Simulation summary

crystal  symmetry  method  calculated band-gap energy [eV]
ordered Ge0.5Si0.5O2  P2/c  PBEsol  3.30